With r2SCAN meta-GGA, we obtain for Pb substituting for Si (site 8 of 10) in SnGeSi10 (Pmm2) (1 in 20) a ΔE_sub of 1.09 eV.

Calculations on the point defect Sn_{N} in Ag3NO3Se (R3c, No. 161) (1 in 4) with r2SCAN meta-GGA yield a ΔE_sub of -0.26 eV.

With SOGGA, we obtain for the point defect P_{Se} (next to 2 Sc and 4 Y) in ScYSe2 (P4/mmm, No. 123) (1 in 16) a ΔE_sub of -0.20 eV.

Calculations on the point defect As_{O} (4-fold site) in güggenite (Cu2MgO3) (1 in 24) with DFT (PBEsol) yield a ΔE_sub of 5.23 eV.

With rVV10, we obtain for Bi substituting for Mo (site 4 of 4) in Mo2S3Te (Pmm2) (1 in 8) a ΔE_sub of 4.65 eV.

Calculations on the point defect As_{S} in Cd3SSe2 (Cc, No. 9) (1 in 6) with DFT (PBEsol) yield a ΔE_sub of 2.26 eV.

Calculations on the point defect Zr_{Y} (14-fold site) in In2PtY6 (P-62m, No. 189) (1 in 18) with HSE06 hybrid DFT yield a ΔE_sub of 0.41 eV.

With vdW-DF2, we obtain for the point defect Sn_{Sb} (site 1 of 4) in ordered In0.6Ga0.4P0.2Sb0.8 (Imm2, No. 44) (1 in 12) (remark: doubtful: it includes the strain energy of another functional's geometry) a ΔE_sub of 0.52 eV.